periclase (MgO), B$_\text{Mg}$–Ti$_\text{Mg}$ center, defect charge -1, Cs point symmetry / RPBE at r²SCAN's lattice / length of the defect's B-O bond 1.400 Å